First-principles data

| crystal | symmetry | method | remark | static dielectric constant | measured |
|---|---|---|---|---|---|
| YNbO4 | P2/c | PBEsol | - | 17.1 | - |
| LuGaO3 | R3c | PBE | - | 16.9 | - |
| AuCl | I4_1/amd | r2SCAN | - | 5.1 | - |
| 3R-WSe2 | R3m | PBE+D3(BJ) | - | 13.4 | WSe2 (P63/mmc): static permittivity = 16 (in the basal plane) |
| spinel CdAl2O4 | Fd-3m | PBE | - | 10.0 | - |
| Sn2SiGeO8 | Immm | PBEsol | - | 13.4 | - |
| ordered Zn0.5Cd0.5Te | P-4m2 | LDA | doubtful | 11.9 | - |
| Mg2CdCl6 | P-31m | PBE+D3(BJ) | - | 6.0 | - |